Calculated properties

the reaction Ru(chd)* → Ru* + chd* on Ru(10-15), chd: 1,3-cyclohexadiene / harmonic transition-state theory on rev-vdW-DF2 (remark: this method missed its lab check on barriers) / log10(kf/s⁻¹) at 200 °C: 6.8 / log10(kf/s⁻¹) at 300 °C: 8.0 / log10(kf/s⁻¹) at 400 °C: 8.8 / lg(k_rev/s⁻¹) at 300 °C, site-normalised, unit coverages: 8.0
the reaction SiIOC(CH3)(CHC(CH3)(O))* → acac* + SiI* on Si-terminated MnP-type RhSi(011) (axes b < a < c), acac: acetylacetonate / harmonic transition-state theory on rev-vdW-DF2 (remark: this method missed its lab check on barriers) / log10(kf/s⁻¹) at 200 °C: -0.3 / log10(kf/s⁻¹) at 300 °C: 2.3 / log10(kf/s⁻¹) at 400 °C: 4.2 / lg(k_rev/s⁻¹) at 300 °C, site-normalised, unit coverages: 10.9